First-principles data

Calculations on zinc blende ZnO ((001) plane strained biaxially by -2%) with PET-OMAD-S+D3(BJ) (machine-learned potential) yield a strain energy per atom of 2.752 meV per atom and a mean in-plane stress σ∥ (positive = tensile) of -1.948 GPa. With rev-vdW-DF2, we obtain for BN (space group P-6m2) (-4.5% biaxial strain in (0001), no Poisson relaxation) a strain energy per atom of 137.4 meV per atom and a mean in-plane stress σ∥ (positive = tensile) of -60.78 GPa. With r²SCAN, we obtain for ordered Ge0.75Si0.25 (space group P-4m2) ((001) plane strained biaxially by +1.5%) a strain energy per atom of 4.565 meV per atom and a mean in-plane stress σ∥ (positive = tensile) of 2.259 GPa. Calculations on cubic CdF2 ((001) plane strained biaxially by +2.4%) with WC yield a strain energy per atom of 9.046 meV per atom and a mean in-plane stress σ∥ (positive = tensile) of 4.554 GPa.